Computed values

Sr$_3$Hf$_2$ZrAs$_6$ (C2/m) by r2SCAN → mean imaginary dielectric constant ε₂ due to interband transitions at wavelengths of 800 to 2500 nm 9.8
La$_2$MgZn$_3$Ge$_4$ (P-4m2) by r2SCAN → mean imaginary dielectric constant ε₂ due to interband transitions at wavelengths of 800 to 2500 nm 28
CaLaCuSi$_3$ (Fmmm) by r2SCAN → mean imaginary dielectric constant ε₂ due to interband transitions at wavelengths of 800 to 2500 nm 16
Mn$_2$NiAuN (P4/mmm) by r2SCAN → mean imaginary dielectric constant ε₂ due to interband transitions at wavelengths of 800 to 2500 nm 23
HfTi$_2$Ir$_3$ (P4/mmm) by r2SCAN → mean imaginary dielectric constant ε₂ due to interband transitions at wavelengths of 800 to 2500 nm 37
Sc$_4$CSe$_2$S (P2/m) by r2SCAN → mean imaginary dielectric constant ε₂ due to interband transitions at wavelengths of 800 to 2500 nm 11
CaTi$_2$Pt$_2$ (I4/mmm) by r2SCAN → mean imaginary dielectric constant ε₂ due to interband transitions at wavelengths of 800 to 2500 nm 30
ErPtSn (P-62m) by r2SCAN → mean imaginary dielectric constant ε₂ due to interband transitions at wavelengths of 800 to 2500 nm 16
HfTiN (C2/m) by r2SCAN → mean imaginary dielectric constant ε₂ due to interband transitions at wavelengths of 800 to 2500 nm 24
PtGe (C2/m) by r2SCAN → mean imaginary dielectric constant ε₂ due to interband transitions at wavelengths of 800 to 2500 nm 26
SrCaCuSi$_3$ (Fmmm) by r2SCAN → mean imaginary dielectric constant ε₂ due to interband transitions at wavelengths of 800 to 2500 nm 13
Rh2ZrGe (Cmcm) by r2SCAN → mean imaginary dielectric constant ε₂ due to interband transitions at wavelengths of 800 to 2500 nm 25
SrIr (Cmcm) by r2SCAN → mean imaginary dielectric constant ε₂ due to interband transitions at wavelengths of 800 to 2500 nm 11
La$_3$IrIn$_3$Si$_2$ (P-62m) by r2SCAN → mean imaginary dielectric constant ε₂ due to interband transitions at wavelengths of 800 to 2500 nm 17
ZrNb$_4$Mn$_5$ (P4/mmm) by r2SCAN → mean imaginary dielectric constant ε₂ due to interband transitions at wavelengths of 800 to 2500 nm 39
FePd$_5$Zn$_4$ (P4/mmm) by r2SCAN → mean imaginary dielectric constant ε₂ due to interband transitions at wavelengths of 800 to 2500 nm 33